When GaInSSe (space group Pmn21, orthorhombic) is calculated with DFT (LDA) (remark: doubtful: it relaxed to a cell whose proportions differ from the given one's by over 8%), the cell volume per atom is 22 Å^3/atom. We ran DFT-r2SCAN on Sn3S (space group Pmm2, orthorhombic) (biaxially strained by +2% in the (001) plane) (remark: doubtful: the k-mesh, or the interpolation on it, may be too coarse) and found that its density of states within about 0.2 eV of the Fermi energy is 0.349 states/eV per atom and its avg. Fermi velocity vF is 8.274 10⁵ m/s. We ran DFT-r2SCAN on CrGa2TeO8 (space group Cmmm, orthorhombic) (biaxially strained by +2.4% in the (001) plane, cell otherwise fixed) and found that its average nearest-neighbour interatomic distance is 1.937 Å, its shortest Ga nearest-neighbour distance is 1.967 Å and its distance from gallium to the furthest atom in its first coordination sphere is 2.082 Å. When C5H5Cl3Hf (space group P21/m) (at 1.5 GPa) is calculated with HSE06+D3, the unit-cell parameter a is 6.336 Å, the cell length b is 10.35 Å, the cell parameter along the c axis is 6.546 Å, the theoretical density is 3.011 g cm⁻³, the average nearest-neighbour interatomic distance is 1.435 Å and the Hf-site bond length averaged over the 8 nearest neighbours is 2.399 Å. We ran HISS+SOC on GaAl3P3Bi (space group R3m, rhombohedral) (remark: without LO-TO splitting) and found that its highest phonon wavenumber at q = 0 (without LO–TO splitting) is 422 cm⁻¹. We ran DFT-HSE06 on Sc4ZnC2Pb (space group P-6m2, hexagonal) and found that its cell volume per atom is 18 Å^3/atom. When AlB6As7 (space group R3) is calculated with GFN1-xTB (tight binding), the bulk modulus K is 137 GPa. When AsO2 (space group Pmna) (at 6 GPa) is calculated with r2SCAN+D4, the density of states within about 0.4 eV of the Fermi energy is 0.016 states/eV per atom. When Li5PTe (space group P4/mmm, tetragonal) is calculated with DFT-HSE06, the cell volume per atom is 17 Å^3/atom. When Nb2SSeTe2 (space group P3m1, trigonal) (P3m1 configuration, 27% heteroatomic pairs) is calculated with rev-vdW-DF2, the E_form is -0.7 eV/atom. When C10H6N4O4 (space group Fmmm, orthorhombic) is calculated with HSE03, the calculated minimum direct band gap is 2.776 eV. We ran SCAN+rVV10 on Be2Mg3Se2Te3 (space group R3m) (+1% biaxial strain in the (0001) plane) and found that its CBM effective mass is 0.25 m_0. We ran DD-r2SCANH on C7H8Se (space group P21, monoclinic) (at 2 GPa) and found that its calculated minimum direct band gap is 5.239 eV. When Cr2LaSi2 (space group I4/mmm, tetragonal) is calculated with DFT-PBEsol (remark: not the ground state), the density of states within about 0.2 eV of the Fermi energy is 1.076 states/eV per atom and the largest on-site spin moment is 2.010 μB. We ran DFT-r2SCAN on Mg3Cd3S4Se2 (space group P3m1) (-1.5% biaxial strain in the (0001) plane) and found that its direction-averaged hole mass mh (harmonic mean) is 0.515 m_0, its E_strained − E_unstrained is 3.552 meV atom⁻¹ and its half-trace of the in-plane stress tensor (compression negative) is -1.424 GPa. We ran TPSSh on Na3Ba3As2Bi (space group P-62m, hexagonal) (at 3 GPa) and found that its calculated minimum direct band gap is 1.288 eV.